DFT results

InGa6N7 (R3m), -0.5% uniaxial strain along [1-100] by r²SCAN => atomic volume 12.0 Å3/atom
Cu2CaSiS3Se (Cm) by r²SCAN => atomic volume 20.4 Å3/atom
WIrNi2Ge2 (P4mm) by HSE06 => atomic volume 13.2 Å3/atom
Au2CuIn (I4/mmm) by HSE06 => atomic volume 17.2 Å3/atom
RbCu2Zn2As3 (P-4m2) by GGA-PBEsol => atomic volume 20.2 Å3/atom
MnGe3SSe3 (Cm) by PET-OMat-S (machine-learned potential) (remark: not the ground state) => atomic volume 22.2 Å3/atom
Zr3TiTa6Si8 (P1) by r²SCAN => atomic volume 16.3 Å3/atom
Si2Ge3 (R3m), at 6 GPa by r²SCAN => atomic volume 20.3 Å3/atom